crystal & space group & case & theory & mean transverse strain [%] \\
\hline
BeSeTeZn & R3m & +1.5% strain applied along the [1-100] axis & r2SCAN meta-GGA & -0.356 \\